Computed values

Compound; Method; Remark; σ(E_a) of the defect diffusivity across samples, q = +2, T = 100–400 °C [eV]
an O vacancy in amorphous In-Ga-Zn oxide (In:Ga:Zn = 2:1:1); DD-PBE0 + transition-state theory with r2SCAN prefactors; "a learned potential made the glass; not checked against measurements"; 0.19